Calculated properties

## Ba2CrSbO6 (C2/m), on the lattice of Sr2CrSbO6
HISS results
computed band-gap energy: 4.4 eV